Simulation summary

r2SCAN gives Fe on Al's site in wurtzite AlN (P63mc) (charge +1, 4 unpaired electrons) a minimum iron–nitrogen separation r_min of 1.88 angstrom and a 2nd to 4th shortest Fe–N interatomic distance of 1.91 angstrom.

PBEsol gives Fe on B's site in BN (F-43m) (neutral, 5 unpaired electrons) an interatomic separation r(Fe-N) for the 4 N atoms closest to Fe of 1.80 angstrom and a Fe–N stretching force constant for the 4 nearest N neighbors of 22.1 eV/Å².

r2SCAN predicts that Fe on the Ga site in wurtzite gallium(III) nitride (neutral defect with 5 unpaired electrons) has an interatomic separation r(Fe-N) for the 4 N atoms closest to Fe of 1.97 angstrom and a Fe–N stretching force constant for the 4 nearest N neighbors of 8.1 eV/Å².

HSE06 predicts that Fe on the Si site in β-trisilicon tetranitride (net charge: -1, number of unpaired electrons: 5) (remark: its small supercell probably lowers the symmetry) has an interatomic separation r(Fe-N) for the 4 N atoms closest to Fe of 1.89 angstrom and a Fe–N stretching force constant for the 4 nearest N neighbors of 12.8 eV/Å².